Computed values

The Sn_Si defect in 4H-SiC (4H polytype, hexagonal (h) Si site, neutral) was studied in r²SCAN, where its d(Sn–C) for the 4 closest C atoms equals 2.09 Å and its Sn–C bond-stretching force constant (4 nearest C neighbours) equals 12.5 eV/Å².
An O atom (bonded to 1 Ga and 2 Zn at 1.77 to 1.99 Å) in reduced-density amorphous InGaZnO₄ (ρ = 5.53 g cm⁻³) (defect-free, quenched sample 3) was studied in LAK on r2SCAN geometries (remark: such values missed their lab check; a learned potential made the glass; the sign means little, as η is near 1), where its nuclear quadrupole coupling constant C_Q of ¹⁷O equals -4.46 MHz.
Within r2SCAN-D4//ωB97X-D3(BJ), the gas-phase electron–MoOF collision process yielding the MoF⁺ fragment ion, a neutral O atom and 2 free electrons (remark: not checked against measurements) is found to have an Eth (thermochemical, 0 K) of 14.78 eV.
Within r2SCAN ΔSCF on r2SCAN+rVV10 geometries, a C atom (bonded to 3 H and O) of intact adsorbed MeOH on bare GaAs(110) (coverage 0.74 per nm²) (remark: its lab check passed, but had no case like this; less sure, as electrons probably drifted into a level that the hole pulls down) is found to have a C 1s BE (vs. E_vac of the adsorbate-free surface, one-point calibration to experiment) of 291.97 eV.
Within PBEsol, Al/Nb-codoped HfO₂ in the antipolar Pbca phase, 3.12 cation% Al and 3.12 cation% Nb (stress-free, one quasi-random Hf30AlNbO64 cell) (remark: not checked against measurements) is found to have a shortest edge length of the pseudo-cubic unit cell of 4.979 Å, a bpc (apc ≤ bpc ≤ cpc) of 5.034 Å and a largest pseudocubic lattice parameter of 5.200 Å.
asymmetric Σ33 CSL boundary in bcc Mo with interstitial O, planes (-2 -13 5)/(-3 -3 2), misorientation 33.6° (site ranked 8 of 90 from the most stable by a learned potential, 0.72 solute atoms per nm²) was studied in r²SCAN, where its shortest O-Mo contact equals 2.03 Å, its Bader charge of the O solute equals -1.25 e and its volume of the Voronoi polyhedron around the O solute equals 11.5 Å^3.
cubic TaN(100) + 15.6 O/nm² (adsorbed on the bare surface) (0.77 nm² cell) was studied in r2SCAN+rVV10 (remark: a rebuilt layer, which a real surface needn't reach; r2SCAN+rVV10's magnetism here may be an artefact; the slab may be too thin; the starting surface has a lower form), where its φ equals 6.02 eV and its work function shift with respect to the unmodified surface equals 2.90 eV.
Within rev-vdW-DF2, solid Ga2(NHtBu)2Cl4 (molecular crystal, space group P21/c, 2 formula units per primitive cell) is found to have an average Ga–Cl bond length of 2.178 Å, an average Ga–N bond length of 1.998 Å, an intermolecular d_min(Cl···H) of 2.51 Å, a shortest intermolecular H···H distance of 2.27 Å and an intermolecular d_min(C···H) of 2.99 Å.
Tricarbonyl(trimethylenemethane)ruthenium adsorbed on a full inhibitor layer of pivalic acid (bound by tBuCOOH → C5H9O2* + ½ H2; 3.4 per nm²), less one molecule per cell, on bare Cu(111) (1.48 nm² cell, gas at 10 Pa) was studied in transition-state theory on optB88-vdW//r2SCAN+rVV10 (remark: not checked against measurements; the inhibitors move aside, over an unknown barrier; with estimated vibrations), where its lg θeq for molecular adsorption at 250 °C, with no reactions considered equals -8.5.
Within a mean-field microkinetic model on rev-vdW-DF2 (worse than guessing on published processes), thermal ALD of NiSi2 on Si-terminated NiSi2(111) from NiCp(NO), then SiH3CH3 (doses: 10 Pa for 2 s then 100 Pa for 10 s, with 5 s purges) (remark: this model missed its lab check; growth from the precursor alone may be false; the model has no sink for the precursor's carbon, so any that stays limits growth; saturation is unsure, as dense layers rebuild the surface; no growth of NiSi2, with solid Si3N4 favoured; that may be false, as this functional puts deposition too far uphill) is found to have a net Ni atom uptake per ALD cycle at 100 °C of 0.00 atoms/nm² and a net Si atom uptake per ALD cycle at 100 °C of 0.00 atoms/nm².
Within ωB97M-V/SMD//B3LYP-D4, the first transition state in the aqueous cleavage of the Si-O bond of Si(OH)2(O⁻)-OSiH3 (a cluster model of SiO2 in an alkali) by HF2⁻ (3 further explicit waters, etchant at 1 mol/L, associative path; at this point: Si-F forms) (remark: continuum solvation is poor at so high a charge) is found to have a bond order (Wiberg) of the Si–O linkage to the departing fragment of 0.63, an IAO atomic charge at the Si centre of 1.90 e, an IAO charge on the leaving O of -1.04 e and a bond order (Wiberg) of the nascent Si–F bond of 0.22.
(111) cleavage through a layer of substitutional Bi on Si sites in Si (Fd-3m) (1.95 Bi per nm² or 1 per 4 primitive cells of the plane, neutral cell, cut between atomic planes 2.36 Å apart) was studied in r²SCAN (remark: on a k-mesh that may miss the band edges), where its calculated band gap at a rigid opening of 0.25 Å equals 0.00 eV, its calculated band gap at a rigid opening of 0.45 Å equals 0.00 eV, its calculated band gap at a rigid opening of 0.56 Å equals 0.00 eV, its calculated band gap at a rigid opening of 0.65 Å equals 0.00 eV, its calculated band gap at a rigid opening of 0.9 Å equals 0.00 eV and its calculated band gap at a rigid opening of 1.4 Å equals 0.00 eV.
Zr_Mo–V_S complex in free-standing monolayer 2H-MoS₂ was studied in HSE06, where its most stable charge state for EF at midgap equals -1 e, its maximum stable charge state equals 0.00 e and its lowest thermodynamically stable charge state equals -2 e.
an isolated pair of neutral F and I atoms (lowest electronic state found, classical scattering by the repulsive part of the potential, by centre-of-mass energy) was studied in scalar-relativistic MP2 (remark: not checked against measurements), where its transport cross-section σtr at E = 100 eV equals 3.24 Å², its transport cross-section σtr at E = 300 eV equals 2.01 Å², its transport cross-section σtr at E = 1000 eV equals 0.981 Å² and its transport cross-section σtr at E = 3000 eV equals 0.455 Å².
Within optB88-vdW//rev-vdW-DF2, CH₃NC(CH₃)(O)NCH₃* decomposition to Me-amd* and O* over Rh(111) (Me-amd: N,N'-dimethylacetamidinate) (remark: the same calculation in rev-vdW-DF2 missed its lab check) is found to have an activation energy from the adsorbed reactant of 0.48 eV.
Within r²SCAN, a Ga atom (with a share of the trapped electrons; neighbours O at 1.90, 1.91 and 1.96 Å; nearest metal Ga at 2.49 Å; 1.59 Å from the defect) at an O vacancy holding one H (charge -1; as H on metal; the missing O was bonded to 3 Ga; nearest metals Ga at 1.6 Å, Ga at 1.6 Å, Ga at 2.1 Å, Ga at 3.3 Å and Ga at 3.4 Å) in amorphous Ga2O3 (remark: such values missed their lab check; a learned potential made the glass; metals trap two of the electrons, and in HSE06 such forms are almost never as stable as charge +1) is found to have a C_Q(⁷¹Ga) of -28.6 MHz and an asymmetry ηQ of the quadrupole coupling tensor of 0.21.